- tetragonal SnPt6Co [P4/mmm], Pt_Co (q = 0) defect, 32-atom cell: r2SCAN (remark: doubtful) total magnetization of the cell 2.394 Bohr magnetons
- monoclinic AlGa2AsSe3 [Cm], Hg_Al defect, 1 in 6: PBEsol (remark: doubtful) total magnetization of the cell 0.228 Bohr magnetons, maximum atom-resolved spin moment 0.040 Bohr magnetons
- tetragonal ZnBeTe2 [P-4m2], H_i (q = 0) defect, 32-atom cell: PBEsol total magnetization of the cell 1 Bohr magnetons, maximum atom-resolved spin moment 0.130 Bohr magnetons
- Pb2HfSnO6 [R3], Al substituting for Pb (site 1 of 2), 1 in 6: vdW-DF-cx total magnetization of the cell 1 Bohr magnetons, maximum atom-resolved spin moment 0.323 Bohr magnetons
- tetragonal TiZnN2 [I-42d], V_Ti (q = 0) defect, 40-atom cell: LDA total magnetization of the cell 4 Bohr magnetons, maximum atom-resolved spin moment 0.755 Bohr magnetons
- 1T-HfS2 [P-3m1], Ru substituting for Hf, 1 in 9: LDA total magnetization of the cell 1.998 Bohr magnetons, maximum atom-resolved spin moment 0.997 Bohr magnetons
- orthorhombic CuSrO2, Gd_Sr defect, 1 in 8: HSE06 total magnetization of the cell 12 Bohr magnetons, maximum atom-resolved spin moment 6.936 Bohr magnetons
- monoclinic PbCaSr2Se4 [P2/m], Al_Pb defect, 1 in 4: TM total magnetization of the cell 1 Bohr magnetons, maximum atom-resolved spin moment 0.246 Bohr magnetons
- monoclinic YK2SbTe4 [P2/m], Bi_Te defect (next to 2 Sb and 1 Y), 1 in 16: r²SCAN+D3(BJ)-ATM total magnetization of the cell 1 Bohr magnetons, maximum atom-resolved spin moment 0.185 Bohr magnetons
- cubic TaAlBa2O6 [Fm-3m], Ir_Ta defect, 1 in 4: mBJ total magnetization of the cell 2 Bohr magnetons, maximum atom-resolved spin moment 1.170 Bohr magnetons
- cubic TiZnF6 [Fm-3m], V_Zn (q = 0) defect, 32-atom cell: TASK total magnetization of the cell 2 Bohr magnetons, maximum atom-resolved spin moment 0.185 Bohr magnetons
- CuC4N2H4Cl2, neutral Cl vacancy in a sheet, 26-atom cell: WC total magnetization of the cell 1 Bohr magnetons, maximum atom-resolved spin moment 0.321 Bohr magnetons
- K2AlH5 [P4/mmm], neutral H vacancy (2-fold site), 32-atom cell: r2SCAN total magnetization of the cell 1 Bohr magnetons, maximum atom-resolved spin moment 0.023 Bohr magnetons
- Ir2CoNi [I4/mmm], Zn substituting for Co, 20% Zn: HSE06 (remark: doubtful) total magnetization of the cell 23.35 Bohr magnetons
- orthorhombic NbTaLi2O6 [Pmm2], P_O defect (next to 1 Nb), 1 in 18: PBEsol (remark: doubtful) total magnetization of the cell 0.500 Bohr magnetons, maximum atom-resolved spin moment 0.202 Bohr magnetons
- orthorhombic Ga4SrBaO8 [Imm2], V_Ga (q = 0) defect, 28-atom cell: PBEsol total magnetization of the cell 3 Bohr magnetons, maximum atom-resolved spin moment 0.603 Bohr magnetons